Computed values

| Crystal | System | Theory | Remark | Vertical photoionization energy (electron release from charge 0) [eV] |
|---|---|---|---|---|
| bixbyite Y2O3 | Cl at the O position, overall spin moment 0 μB when the defect charge is +1, 1 μB when it is 0 | hybrid DFT (HSE06) | such energies were too low in their lab check | 2.08 |